Task: estimate the transition-state theory on rev-vdW-DF2//r2SCAN+rVV10 result for the reaction Ta(NMe2)5 → Ta(NMe2)4* + NMe2* (Ta(NMe2)5 = pentakis(dimethylamido)tantalum) on Cu(111) (clean surface) (0.88 nm² periodic slab, gas held at 10 Pa) (remark: this method missed its lab check on sticking probabilities; crowded by its periodic images; the product can fall back, so it assumes a further step that takes 1 s; with estimated vibrations).
Answer: log10 of the net rate per site in s⁻¹, ignoring competing reactions (150 °C) -10.2, log10 of the net rate per site in s⁻¹, ignoring competing reactions (250 °C) -11.2, log10 of the net rate per site in s⁻¹, ignoring competing reactions (350 °C) -11.8 and log10 of the net rate per site in s⁻¹, ignoring competing reactions (450 °C) -12.2

Q: What does ωB97M-V//r2SCAN+rVV10 give for the reaction Zr(TMEDA)* + 4 F* → Zr vacancy + ZrF4(TMEDA)(g) (TMEDA = tetramethylethylenediamine) at a top Zr atom (originally bonded to already come out onto the surface, 6.4 Å from its site, and has 6 F) on fluorinated m-ZrO₂(1̄11) with 18.0 F/nm² (1.33 nm² cell of a rebuilt version of the surface) (remark: not checked against measurements; the surface has many rebuilt forms, and lower ones may exist; the surface is metastable, as it has a lower form)?
A: The desorption energy of the etch product is 3.32 eV.